PET-OMat-S (machine-learned potential) run on Ta-W-Ti compound Ta2WTi2 (I4mm, No. 107) finished: atomic volume = 17.3 Å^3/atom
HSE06 run on Mn-Ir compound MnIr2 (Cmmm, No. 65), [010] axis strained uniaxially by +3.6% finished: atomic volume = 14.4 Å^3/atom
PBEsol run on magnesium cadmium sulfide MgCd3S4 (R3m, No. 160), under biaxial strain of -4.5% in the (10-10) plane, other dimensions fixed (remark: without LO-TO splitting) finished: top zone-centre optical mode = 403 cm^-1
HSE06+D3(BJ) run on PtSSe (P3m1, No. 156), under 4 GPa pressure finished: atomic volume = 16.9 Å^3/atom
TPSS run on strontium gold antimonide Sr2AuSb (Amm2, No. 38) finished: atomic volume = 32.3 Å^3/atom
r²SCAN run on copper oxide Cu2O (Pn-3m, No. 224) finished: lattice constant a = 4.246 Å, calculated density = 6.208 g/cm^3, average nearest-neighbor distance = 1.839 Å, minimum distance from O to its nearest neighbors = 1.839 Å, distance from O to its farthest first-shell neighbor = 1.839 Å; vs lab value: a = 4.27 Å (cuprite, 299 K), density 6 g/cm³ (cubic)
OFR2 run on Zr2Ti2GeSi (P4mm, No. 99) finished: computed band gap = 0.00 eV
r²SCAN+SOC run on Ti-W-Pd compound Ti3WPd2 (Cmmm, No. 65), under 3 GPa pressure finished: atomic volume = 15.3 Å^3/atom
HSE06 run on In2NAs (P-4m2, No. 115), -2.4% equibiaxial strain in (001) finished: computed band gap = 0.00 eV
r²SCAN-L run on titanium tantalum carbide Ti2Ta2C3 (C2/m, No. 12), in the unit cell of Cr2Ta2C3 finished: computed band gap = 0.00 eV
revPBE0 run on GaAl2InAsP3 (Pm, No. 6) finished: computed band gap = 2.75 eV
LDA run on Zr4MgSn (I422) finished: N(E) within ~0.2 eV of EF = 1.071 states/eV per atom
LDA run on WYMgSrO6 (Cm, No. 8), in the unit cell of CaMgYWO6 finished: computed band gap = 0.00 eV
PET-OMat-S+D3(BJ) (machine-learned potential) run on Mg3Zn5S5Se3 (P3m1) finished: c44 = 20.54 GPa, polycrystalline Poisson's ratio ν (Hill average) = 0.330, longitudinal wave velocity of the polycrystalline aggregate = 5.029 km s⁻¹, vt (polycrystal) = 2.533 km s⁻¹, Debye temperature from elastic constants = 303.2 K
OFR2 run on Ti-Ag-Al compound TiAgAl2 (P4/mmm, No. 123) finished: N(E) within ~0.2 eV of EF = 0.521 states/eV per atom, ⟨vF⟩ = 3.992 10⁵ m/s
PBEsol+SOC run on Ca3Al4Ga2 (P-62m) (remark: doubtful: it includes the strain energy of another functional's geometry) finished: formation energy from the elements = -0.37 eV/atom
HSE06 run on CaK2H3F (Immm, No. 71), +1% equibiaxial strain in (001) finished: lattice constant a = 4.451 Å, cell parameter along the b axis = 4.469 Å, length of lattice vector c = 14.00 Å, calculated density = 1.673 g/cm^3, average nearest-neighbor distance = 2.367 Å, minimum distance from H to its nearest neighbors = 2.226 Å
LDA run on Al7As2Sb5 (R3m) finished: computed band gap = 0.39 eV
PET-MAD-S 1.6 (machine-learned potential) run on AlGaB2N4 (Cm, No. 8) finished: G_Hill = 178.9 GPa, polycrystalline Young's modulus (Hill) = 440.8 GPa, polycrystalline Poisson's ratio ν (Hill average) = 0.232, HV (empirical estimate) = 27.02 GPa, longitudinal wave velocity of the polycrystalline aggregate = 10.74 km s⁻¹, vt (polycrystal) = 6.348 km s⁻¹
r²SCAN run on Sn4AsI5 (C2/m) finished: formation energy from the elements = -0.49 eV/atom
r²SCAN run on cesium lithium cadmium oxide CsLiCdO2 (C2/m, No. 12) finished: static dielectric constant ε0 = 10.6
PBEsol run on Na2HfF6 (P-31m) finished: static dielectric constant ε0 = 6.1
PBEsol run on cadmium manganese selenide Cd2MnSe3 (P63mc, No. 186) (remark: not the ground state; without LO-TO splitting) finished: top zone-centre optical mode = 232 cm^-1
LDA run on STe2 (Fmmm, No. 69) finished: highest Γ-point phonon frequency of the simulation cell = 227.9 cm^-1
PBEsol run on Ca-Ag-In compound Ca2AgIn (P4/mmm, No. 123) finished: N(E) within ~0.2 eV of EF = 0.673 states/eV per atom, direction-averaged Drude plasma frequency = 5.479 eV, basal-plane Drude plasma energy ħω_p = 5.762 eV, Drude plasma frequency for light polarized along c = 4.863 eV, bulk resistivity × MFP, directional mean = 12.31 10⁻¹⁶ Ω m², basal-plane ρλ = 11.97 10⁻¹⁶ Ω m²
rVV10 run on tungsten hafnium molybdenum sulfide WHfMo2S8 (P-6m2, No. 187) (remark: without LO-TO splitting) finished: top zone-centre optical mode = 427 cm^-1
TASK run on CaMg7SeSTe6 (Pm) finished: me* = 0.30 m_0
HSE06 run on zirconium titanium nickel silicide ZrTiNiSi3 (Amm2, No. 38) finished: atomic volume = 15.0 Å^3/atom
r²SCAN run on Zn3STe2 (C222, No. 21) finished: lowest zone-center optical phonon frequency (negative if imaginary) = 51.34 cm^-1, average lattice thermal conductivity at room temperature = 3.123 W/(m K), lattice thermal conductivity (κxx + κyy + κzz)/3 at room temperature with one isotope per element = 3.156 W/(m K)
HSE06 run on Fe2P2O7 (C2/m, No. 12) (remark: doubtful: the run may have ended in a false, metastable or unconverged electronic or spin state) finished: computed band gap = 1.00 eV
LDA run on Cu2Co2PtNi (P4/mmm) finished: magnetic moment = 0.65 Bohr magnetons per atom
PBEsol run on palladium nickel silicide PdNiSi (P4/nmm, No. 129), in the unit cell of PdNiGe finished: resistivity ρ at 300 K = 12.8 μΩ-cm